| Crystal | Symmetry | System | Functional | Remark | Result |
|---|---|---|---|---|---|
| Mg6GaSb | P-6m2 | on the lattice of In6GaSb | LDA+SOC | - | electronic DOS in a window of about ±0.2 eV centered on the Fermi energy 0.467 states/eV per atom |
| AgGaOSe | Pmm2 | at 2 gigapascals | DFT (LDA) | - | electronic DOS in a window of about ±0.2 eV centered on the Fermi energy 0.359 states/eV per atom |
| Mo2NbCN2 | P3m1 | using the Ta2NbCN2 cell parameters | DFT-PBE | - | electronic DOS in a window of about ±0.2 eV centered on the Fermi energy 0.353 states/eV per atom; directionally averaged bare plasma frequency 3.609 eV; ħω_p,ab 4.036 eV; ωp ∥ c 2.548 eV; product of resistivity and electron mean free path, averaged over directions 15.23 10⁻¹⁶ Ω m²; basal-plane resistivity scaling figure of merit (ρ0λ) 12.80 10⁻¹⁶ Ω m² |
| WReS4 | P-6m2 | at 1 gigapascals | rVV10 | doubtful: the cells may be in different spin or electronic states, so their differences needn't come from the stated change | electronic DOS in a window of about ±0.2 eV centered on the Fermi energy 0.533 states/eV per atom |
| FeCoPtMn | Pmmm | - | BLYP | not the ground state | electronic DOS in a window of about ±0.2 eV centered on the Fermi energy 1.510 states/eV per atom; average Fermi velocity 2.602 10⁵ m/s; spin polarization around the Fermi energy 42.00 %; largest on-site spin moment 2.005 μ_B |
| TaSiAs | P4/nmm | -0.5% (001) biaxial strain | DFT-PBEsol | - | electronic DOS in a window of about ±0.2 eV centered on the Fermi energy 0.235 states/eV per atom; ΔE vs. the undeformed cell 0.963 meV per atom; average in-plane stress (tensile positive) -1.878 GPa |
| PdIn | Pm-3m | - | DFT (LDA) | - | electronic DOS in a window of about ±0.2 eV centered on the Fermi energy 0.350 states/eV per atom |
| PdTaNbS6 | - | 2D sheet, +6% uniaxial strain along the shortest lattice vector | DFT-PBEsol | - | electronic DOS in a window of about ±0.2 eV centered on the Fermi energy 0.102 states/eV per atom; ΔE vs. the undeformed cell 36.17 meV per atom; uniaxial stress as force per unit width (positive for tension) 5.766 N/m |